AgZn (P4/mmm) / r2SCAN meta-GGA / density 9.28 g/cm^3 / cohesive energy 2.20 eV/atom / Fermi-level density of states 0.234 per eV per atom